crystal	symmetry	theory	result
KZn2As2	I4/mmm, No. 139	r2SCAN+rVV10	shear elastic modulus 17 GPa; E 44 GPa
W3GeSi5	I4mm, No. 107	r2SCAN	volume per atom 14 Å3/atom